First-principles data

At the HSE06 on r2SCAN geometries level, an O atom (bonded to 2 In and 1 Ga; to 3 In and 1 Ga without the defect; 3.09 Å from the defect) at interstitial H (charge -1; as a hydroxyl; nearest metals Ga at 2.7 Å, Zn at 2.7 Å, In at 2.8 Å, In at 3.0 Å and In at 3.2 Å) in amorphous indium gallium zinc oxide with an atomic ratio of In:Ga:Zn = 10:1:1 (remark: such values missed their lab check; a learned potential made the glass; it may ionize in a larger cell; metals trap two of the electrons, and in HSE06 such forms are almost never as stable as charge +1; includes a lasting rearrangement of the glass) shows a quadrupole coupling C_Q of ¹⁷O of 5.72 MHz.
According to DFT (r2SCAN), a C atom occupying an O lattice site neighboring a vacant O site in β-Ga₂O₃ (No. 12) (on the O site with 3 Ga neighbours at a mean 1.91 Å and the O site with 4 Ga neighbours at a mean 2.01 Å, net spin 0 μB at charge 0 and 1 μB at charge -1) (remark: one charge is never the lowest (negative U); one vibration describes it poorly; the host also self-traps holes; from an extrapolated curve; such barriers missed their lab check, and real ones can be far lower) has a Marcus capture barrier (hole capture at charge -1) of 0.05 eV.
According to r2SCAN+rVV10, antipolar orthorhombic Pbca ZrO₂ with cation fractions of 12.5% aluminum and 6.25% tungsten (stress-free, one quasi-random Zr26Al4W2O64 cell) (remark: not checked against measurements) has an energy relative to the monoclinic phase of 82.5 meV per formula unit.
At the BEEF-vdW on rescaled rev-vdW-DF2 geometries level, stepped Ru(101̄5) with one Ru atom at a depth of 2.3 Å replaced by Mn (remark: the same calculation in rev-vdW-DF2 missed its lab check on pure metals; its moment differs between functionals, so its structure may too) shows a substitution energy (Mn taken from a free Mn atom, Ru returned to solid Ru) of -3.56 eV and a segregation energy (from the like site 3.9 Å deep, negative if this site is favored) of -0.23 eV.
According to RPBE on rescaled PBEsol geometries, the solute Si on the (110) surface of W (Im-3m) (unreconstructed, with the step along [1-11], on the vicinal (5 4 -1) surface with terraces 11.6 Å wide, one Si per 8.2 Å of step) (remark: the same calculation in r2SCAN+rVV10 missed its lab check) has a binding energy to the step (from its best terrace site to its best step site, positive if it gathers at steps) of 0.39 eV, a change in the step energy per length (on moving the Si from the terrace to the step) of -48 meV/Å, a log10 of the ratio of its best step site's occupancy to its best terrace site's (dilute Boltzmann estimate at 25 °C) of 6.7, a log10 of the ratio of its best step site's occupancy to its best terrace site's (dilute Boltzmann estimate at 200 °C) of 4.2 and a log10 of the ratio of its best step site's occupancy to its best terrace site's (dilute Boltzmann estimate at 400 °C) of 3.0.
At the RPBE on rescaled r2SCAN geometries level, B hopping between interstitial positions in CTa₂ (No. 164) (remark: not checked against measurements; a lower path may have been missed) shows a migration barrier for diffusion in three dimensions (without zero-point energy) of 3.64 eV and a migration barrier for diffusion in three dimensions (with zero-point energy from r2SCAN) of 3.60 eV.
At the HSE06-D3(BJ)//r2SCAN+rVV10 level, a neutral In atom on Si's site in clean Si(001)-2×1, with its top layer of P (2.36 nm² cell) (remark: includes a rearrangement of the surface; its k-points omit Γ, so the gap may be too wide) shows a calculated gap of the thin slab with its surface states (with In in the third atomic layer (under a dimer row)) of 0.60 eV, a highest occupied level of the slab (with In in the third atomic layer (under a dimer row), relative to vacuum) of -5.90 eV and a lowest unoccupied level of the slab (with In in the third atomic layer (under a dimer row), relative to vacuum) of -5.29 eV.
At the harmonic transition-state theory on r2SCAN+rVV10//rev-vdW-DF2 level, the reaction Al(CH3CH(CH2)CH3)(Cp)* → Al(CH3CH(CH2)CH3)* + (Cp)* on Al/Cu-terminated η2-CuAl(001) (axes b < c < a) (remark: the same calculation in rev-vdW-DF2 missed its lab check on barriers) shows a log10 of the forward rate constant in s⁻¹ (200 °C) of 9.0, a log10 of the forward rate constant in s⁻¹ (300 °C) of 9.3, a log10 of the forward rate constant in s⁻¹ (400 °C) of 9.6 and a log10 of the backward rate constant in s⁻¹ (300 °C, per site at unit coverages) of 7.5.